Calculated properties

[rigid-ion Morse (force field)] SnGeSiO6 in P312: single-crystal elastic constant C44 = 137.3 GPa, Poisson's ratio (Voigt–Reuss–Hill average) = 0.268, longitudinal wave speed cL in a polycrystal = 8.517 km/s, polycrystalline shear wave velocity = 4.797 km/s, elastic-constant Debye temperature TD = 739.9 K